Computed values

asymmetric 61.9° grain boundary (1 -5 5)/(-7 -1 1) (Σ17) in L12 Al3Sc
functional: RPBE
remark: not checked against measurements; may depend on the cell's size
GBE: 0.69 J/m²

(42-61) TB in h.c.p. Ru
functional: r2SCAN
remark: this method missed its lab check
grain boundary formation energy: 2.023 J/m²
boundary excess volume V_xs per unit area: 0.30 angstrom